Computed values

formula & case & theory & remark & result \\
\hline
wz-GaN:Ca,Sn with 16.7% Ca and 16.7% Sn as percentages of all cation sites & fully relaxed, single Ga$_{32}$Ca$_{8}$Sn$_{8}$N$_{48}$ SQS & r2SCAN+rVV10 & - & mean Born effective charge of Ga, ⊥ c 2.70 e; mean BEC of Ga along c 2.78 e; mean Born effective charge of Ca, ⊥ c 2.14 e; mean BEC of Ca along c 2.24 e; mean Born effective charge of Sn, ⊥ c 3.26 e; mean BEC of Sn along c 3.45 e \\
wurtzite GaN doped with 8.33% Gd on the cation sites & (0001) layer biaxially strained by -1%, one Ga$_{44}$Gd$_{4}$N$_{48}$ quasirandom cell, no configurational averaging & r2SCAN+rVV10 & - & mean Born effective charge of Ga, ⊥ c 2.65 e; mean BEC of Ga along c 2.78 e; mean Born effective charge of Gd, ⊥ c 3.21 e; mean BEC of Gd along c 3.42 e; mean Born effective charge of N, ⊥ c -2.69 e; mean BEC of N along c -2.84 e \\
tetragonal (P42/nmc) Hf0.5Zr0.5O2 with Ga on 12.5% of the cation sites and compensating vacancies on 3.12% of the O sites & clamped to the polar phase's (001) plane at 0% biaxial strain, in its own lowest orientation, one quasi-random Hf14Zr14Ga4O62 cell & r2SCAN+rVV10 & the tetragonal cell is distorted, and is tetragonal only on average & average Born effective charge of Ga 3.29 e; average Born effective charge of Hf 5.17 e; average Born effective charge of Zr 5.26 e; average Born effective charge of O -2.57 e \\
wurtzite GaN with La on 33.3% of the cation sites & (0001) film at -3% biaxial strain, one quasi-random Ga32La16N48 cell & r2SCAN+rVV10 & - & mean Born effective charge of Ga, ⊥ c 2.69 e; mean BEC of Ga along c 2.82 e; mean Born effective charge of La, ⊥ c 3.90 e; mean BEC of La along c 4.16 e; mean Born effective charge of N, ⊥ c -3.09 e; mean BEC of N along c -3.27 e \\
Hf$_{0.5}$Zr$_{0.5}$O$_{2}$ (polar orthorhombic Pca2₁) doped with Ga on 6.25% of the cation sublattice and charge-balanced by vacancies on 1.56% of O sites & (111) layer biaxially strained by +2%, one Hf$_{15}$Zr$_{15}$Ga$_{2}$O$_{63}$ quasirandom cell, no configurational averaging & r2SCAN+rVV10 & - & average Born effective charge of Ga 3.48 e; average Born effective charge of Hf 5.22 e; average Born effective charge of Zr 5.28 e; average Born effective charge of O -2.61 e \\
ZrO$_{2}$ in the tetragonal P42/nmc structure with Ga replacing 6.25% of the cations, charge-balanced by vacancies on 1.56% of the O sites & epitaxially strained to the (111) plane of the polar phase at -1% biaxial strain, in its own lowest-energy orientation, single Zr$_{30}$Ga$_{2}$O$_{63}$ SQS & r2SCAN+rVV10 & - & average Born effective charge of Ga 3.34 e; average Born effective charge of Zr 5.38 e; average Born effective charge of O -2.67 e \\
wz-GaN:Be,Zr with 8.33% Be and 8.33% Zr as percentages of all cation sites & fully relaxed, single Ga$_{40}$Be$_{4}$Zr$_{4}$N$_{48}$ SQS & r2SCAN+rVV10 & - & mean Born effective charge of Ga, ⊥ c 2.65 e; mean BEC of Ga along c 2.80 e; mean Born effective charge of Be, ⊥ c 1.87 e; mean BEC of Be along c 2.02 e; mean Born effective charge of Zr, ⊥ c 3.86 e; mean BEC of Zr along c 4.29 e \\
wurtzite GaN doped with 8.33% La on the cation sites & (0001) layer biaxially strained by +3%, one Ga$_{44}$La$_{4}$N$_{48}$ quasirandom cell, no configurational averaging & r2SCAN+rVV10 & - & mean Born effective charge of Ga, ⊥ c 2.71 e; mean BEC of Ga along c 2.80 e; mean Born effective charge of La, ⊥ c 3.80 e; mean BEC of La along c 4.04 e; mean Born effective charge of N, ⊥ c -2.80 e; mean BEC of N along c -2.90 e \\
wz-GaN:Ca,Nb with 16.7% Ca and 8.33% Nb as percentages of all cation sites & fully relaxed, single Ga$_{36}$Ca$_{8}$Nb$_{4}$N$_{48}$ SQS & r2SCAN+rVV10 & - & mean Born effective charge of Ga, ⊥ c 2.74 e; mean BEC of Ga along c 2.81 e; mean Born effective charge of Ca, ⊥ c 2.17 e; mean BEC of Ca along c 2.31 e; mean Born effective charge of Nb, ⊥ c 3.91 e; mean BEC of Nb along c 4.24 e \\
wurtzite GaN doped with 16.7% Lu on the cation sites & (0001) layer biaxially strained by -2%, one Ga$_{40}$Lu$_{8}$N$_{48}$ quasirandom cell, no configurational averaging & r2SCAN+rVV10 & - & mean Born effective charge of Ga, ⊥ c 2.65 e; mean BEC of Ga along c 2.78 e; mean Born effective charge of Lu, ⊥ c 2.88 e; mean BEC of Lu along c 3.08 e; mean Born effective charge of N, ⊥ c -2.68 e; mean BEC of N along c -2.83 e \\
wz-GaN:Zn,Nb with 33.3% Zn and 16.7% Nb as percentages of all cation sites & fully relaxed, single Ga$_{24}$Zn$_{16}$Nb$_{8}$N$_{48}$ SQS & r2SCAN+rVV10 & - & mean Born effective charge of Ga, ⊥ c 2.81 e; mean BEC of Ga along c 2.89 e; mean Born effective charge of Nb, ⊥ c 4.13 e; mean BEC of Nb along c 4.74 e; mean Born effective charge of Zn, ⊥ c 1.94 e; mean BEC of Zn along c 2.12 e \\
wurtzite GaN doped with 8.33% Dy on the cation sites & fully relaxed, single Ga$_{44}$Dy$_{4}$N$_{48}$ SQS & r2SCAN+rVV10 & - & mean Born effective charge of Ga, ⊥ c 2.66 e; mean BEC of Ga along c 2.78 e; mean Born effective charge of Dy, ⊥ c 3.08 e; mean BEC of Dy along c 3.39 e; mean Born effective charge of N, ⊥ c -2.69 e; mean BEC of N along c -2.83 e \\
wz-GaN:Ca,Hf with 12.5% Ca and 12.5% Hf as percentages of all cation sites & fully relaxed, single Ga$_{36}$Ca$_{6}$Hf$_{6}$N$_{48}$ SQS & r2SCAN+rVV10 & - & mean Born effective charge of Ga, ⊥ c 2.70 e; mean BEC of Ga along c 2.80 e; mean Born effective charge of Hf, ⊥ c 3.46 e; mean BEC of Hf along c 3.93 e; mean Born effective charge of Ca, ⊥ c 2.16 e; mean BEC of Ca along c 2.26 e \\
wurtzite GaN with Be on 12.5% of the cation sites and Hf on 12.5% of the cation sites & stress-free, one quasi-random Ga36Be6Hf6N48 cell & r2SCAN+rVV10 & - & mean Born effective charge of Ga, ⊥ c 2.67 e; mean BEC of Ga along c 2.80 e; mean Born effective charge of Hf, ⊥ c 3.52 e; mean BEC of Hf along c 4.25 e; mean Born effective charge of Be, ⊥ c 1.87 e; mean BEC of Be along c 1.92 e \\
wz-GaN:Ca,Hf with 16.7% Ca and 16.7% Hf as percentages of all cation sites & (0001) layer biaxially strained by 0%, one Ga$_{32}$Ca$_{8}$Hf$_{8}$N$_{48}$ quasirandom cell, no configurational averaging & r2SCAN+rVV10 & - & mean Born effective charge of Ga, ⊥ c 2.72 e; mean BEC of Ga along c 2.80 e; mean Born effective charge of Ca, ⊥ c 2.19 e; mean BEC of Ca along c 2.30 e; mean Born effective charge of Hf, ⊥ c 3.48 e; mean BEC of Hf along c 3.84 e \\
wz-GaN:Sr,Zr with 12.5% Sr and 12.5% Zr as percentages of all cation sites & fully relaxed, single Ga$_{36}$Sr$_{6}$Zr$_{6}$N$_{48}$ SQS & r2SCAN+rVV10 & - & mean Born effective charge of Ga, ⊥ c 2.72 e; mean BEC of Ga along c 2.81 e; mean Born effective charge of Zr, ⊥ c 3.79 e; mean BEC of Zr along c 4.13 e; mean Born effective charge of Sr, ⊥ c 2.30 e; mean BEC of Sr along c 2.35 e \\
wurtzite GaN doped with 8.33% Sc on the cation sites & fully relaxed, single Ga$_{44}$Sc$_{4}$N$_{48}$ SQS & r2SCAN+rVV10 & - & mean Born effective charge of Ga, ⊥ c 2.65 e; mean BEC of Ga along c 2.78 e; mean Born effective charge of Sc, ⊥ c 2.98 e; mean BEC of Sc along c 3.25 e; mean Born effective charge of N, ⊥ c -2.68 e; mean BEC of N along c -2.82 e \\
wurtzite GaN doped with 33.3% Y on the cation sites & (0001) layer biaxially strained by -2%, one Ga$_{32}$Y$_{16}$N$_{48}$ quasirandom cell, no configurational averaging & r2SCAN+rVV10 & - & mean Born effective charge of Ga, ⊥ c 2.68 e; mean BEC of Ga along c 2.78 e; mean Born effective charge of Y, ⊥ c 3.25 e; mean BEC of Y along c 3.39 e; mean Born effective charge of N, ⊥ c -2.87 e; mean BEC of N along c -2.98 e \\
wz-GaN:Mg,Zr with 16.7% Mg and 16.7% Zr as percentages of all cation sites & fully relaxed, single Ga$_{32}$Mg$_{8}$Zr$_{8}$N$_{48}$ SQS & r2SCAN+rVV10 & - & mean Born effective charge of Ga, ⊥ c 2.70 e; mean BEC of Ga along c 2.80 e; mean Born effective charge of Mg, ⊥ c 1.88 e; mean BEC of Mg along c 2.04 e; mean Born effective charge of Zr, ⊥ c 3.85 e; mean BEC of Zr along c 4.26 e \\
wz-GaN:Ca,Ge with 16.7% Ca and 16.7% Ge as percentages of all cation sites & fully relaxed, single Ga$_{32}$Ca$_{8}$Ge$_{8}$N$_{48}$ SQS & r2SCAN+rVV10 & - & mean Born effective charge of Ga, ⊥ c 2.69 e; mean BEC of Ga along c 2.77 e; mean Born effective charge of Ca, ⊥ c 2.18 e; mean BEC of Ca along c 2.27 e; mean Born effective charge of Ge, ⊥ c 3.12 e; mean BEC of Ge along c 3.21 e \\
ZrO$_{2}$ in the monoclinic P21/c phase with cation-site fractions of 6.25% Ga and 6.25% Sc and a compensating O-site vacancy fraction of 3.12% & fully relaxed, single Zr$_{28}$Ga$_{2}$Sc$_{2}$O$_{62}$ SQS & r2SCAN+rVV10 & - & average Born effective charge of Ga 3.41 e; average Born effective charge of Zr 5.23 e; average Born effective charge of Sc 3.99 e; average Born effective charge of O -2.60 e \\